gaseous RhCl(CO)2, 10 Pa in 100 Pa N2 by unimolecular rate theory on PBE0-D3(BJ) (remark: the same calculation in ωB97M-V missed its lab check on main-group rates; faster routes may be missing) => log10 of the upper limit to the total single-step unimolecular decomposition rate in s⁻¹ at 100 °C -13.1, log10 of the upper limit to the total single-step unimolecular decomposition rate in s⁻¹ at 200 °C -6.4, log10 of the upper limit to the total single-step unimolecular decomposition rate in s⁻¹ at 300 °C -2.0, log10 of the upper limit to the total single-step unimolecular decomposition rate in s⁻¹ at 400 °C 1.1
gaseous CH3CH2N(CH3)CH3, 10 Pa in 100 Pa of N2 by unimolecular rate theory on r2SCAN-D4//PBE0-D3(BJ) (remark: the same calculation in ωB97M-V missed its lab check on main-group rates) => log10 of the upper limit to the total single-step unimolecular decomposition rate in s⁻¹ at 100 °C -19.2, log10 of the upper limit to the total single-step unimolecular decomposition rate in s⁻¹ at 200 °C -10.8, log10 of the upper limit to the total single-step unimolecular decomposition rate in s⁻¹ at 300 °C -5.4, log10 of the upper limit to the total single-step unimolecular decomposition rate in s⁻¹ at 400 °C -1.7, conservative (lower-bound) decomposition temperature, total one-step unimolecular rate of 0.01 s⁻¹ 390 °C
gaseous Pt(PF3)4, 10 Pa in 100 Pa of N2 by unimolecular rate theory on ωB97M(2)//PBE0-D3(BJ) (remark: the same calculation in ωB97M-V missed its lab check on main-group rates) => log10 of the upper limit to the total single-step unimolecular decomposition rate in s⁻¹ at 100 °C 3.2